First-principles data

the elementary reaction Ta(NH2)I* + H* → Ta(NH2)* + HI* on ε-TaN(10-11) with N termination was studied in RPBE//rev-vdW-DF2 (remark: only an estimate, as no saddle converged; the top lies below the separated reactants or products), where its E_act vs. separately adsorbed reactants equals 2.53 eV.

LaRhIn (P-62m) (r²SCAN geometry) was studied in LAK, where its average carrier speed at the Fermi level equals 3.77 ×10⁵ m/s.

Within rev-vdW-DF2, the reaction CH3NC(CH3)NC* + O* → CH2NC(CH3)NC* + OH* on Ir(111) (remark: this method missed its lab check) is found to have an E_act vs. separately adsorbed reactants of 1.18 eV.

Within detailed balance with unit sticking on rev-vdW-DF2, AlBrI2 on the Al-terminated (110) surface of Al3Ta (remark: this method missed its lab check on binding energies) is found to have a log10 k_des(200 °C) in s⁻¹ of -9.4, a log10 k_des(300 °C) in s⁻¹ of -4.7 and a log10 k_des(400 °C) in s⁻¹ of -1.5.

Within r2SCAN+rVV10, the reaction HfCp(NMe2)3 → C11H22HfN3* + H* (by C-H scission; HfCp(NMe2)3 = (cyclopentadienyl)tris(dimethylamido)hafnium) at a full inhibitor layer of butylamine (bound by BuNH2 → C4H10N* + ½ H2; 6.1 per nm²), less one molecule per cell, on bare Cu(111) surface (1.48 nm² periodic slab model) (remark: a surface atom is drawn up, over an unknown barrier; an unconfirmed saddle) is found to have a net Bader charge of the reacting Cu atom at the TS of 0.10 e, a net Bader charge of the reacting C atom at the TS of 0.56 e and a net Bader charge of the reacting H atom at the TS of -0.34 e.

Within r2SCAN with semicore states, a Ga atom (bonded to 4 O at 1.82 to 1.88 Å) in amorphous multicomponent oxide with In, Ga and Zn cations in a mole ratio of 1:3:6 (quenched structure 2, no defects) (remark: such values missed their lab check; a learned potential made the glass; the sign means little, as η is near 1) is found to have a ⁷¹Ga quadrupole coupling C_Q (eQV_zz/h) of -13.0 MHz.

the gas-phase dissociative ionization e⁻ + AcOH → OAc + H⁺ + 2 e⁻ (parent molecule: acetic acid) was studied in B2GP-PLYP-D3(BJ)//ωB97X-D3(BJ) (remark: this method's mean absolute error is over its lab check's limit), where its thermodynamic energy threshold E_thr at 0 K equals 18.10 eV.

the reaction acac* → CH3CCHC(CH3)O* + O* on Al-terminated θ-CuAl2(001) (acac: acetylacetonate) was studied in harmonic transition-state theory on RPBE//rev-vdW-DF2 (remark: the surface itself rearranges), where its log10(kf/s⁻¹) at 200 °C equals 12.9, its log10(kf/s⁻¹) at 300 °C equals 13.0 and its log10(kf/s⁻¹) at 400 °C equals 13.1.

The reaction Mo(PhEt)2 → C16H19Mo* + H* (by C-H scission, on the surface's metal atoms; Mo(PhEt)2 = bis(ethylbenzene)molybdenum) at a full inhibitor layer of bis(dimethylamino)dimethylsilane (bound by SiMe2(NMe2)2 → SiC4H12N* + C2H6N*; 1.1 per nm²), less one molecule per cell, on pristine TiN(100) (1.78 nm² periodic slab model) was studied in rev-vdW-DF2//r2SCAN+rVV10 (remark: not checked against measurements; from a constrained structure, not a true saddle), where its activation energy from the adsorbed state equals 0.97 eV.

a 3-layer stack of InSe in AbbA CaaC AbbA stacking (sites lettered from the bottom, anions in capitals) was studied in rev-vdW-DF2 with spin-orbit coupling (remark: not checked against measurements), where its contribution of layer 2 from the bottom to the conduction band minimum equals 34 % and its contribution of layer 3 from the bottom to the conduction band minimum equals 33 %.

Within r2SCAN-D4//ωB97X-D3(BJ), the gas-phase dissociative ionization e⁻ + SiMe2(CF3) → SiMe(CF3)⁺ + CH3 + 2 e⁻ (remark: not checked against measurements) is found to have a thermodynamic energy threshold E_thr at 0 K of 11.41 eV.

Within LAK on r2SCAN geometries, an O atom (bonded to 2 Ga and 1 Zn; to 1 In, 2 Ga and 1 Zn without the defect; 2.79 Å from the defect) at interstitial H (charge -1; as a hydroxyl; nearest metals Zn at 2.4 Å, Ga at 2.4 Å, Ga at 2.8 Å, Ga at 3.4 Å and Ga at 3.6 Å) in InGaZnO4 (amorphous, quench rate = 270 K/ps) (remark: such values missed their lab check; a learned potential made the glass; metals trap two of the electrons, and in HSE06 such forms are almost never as stable as charge +1; includes a lasting rearrangement of the glass) is found to have a ¹⁷O NMR quadrupolar coupling parameter C_Q of 5.18 MHz.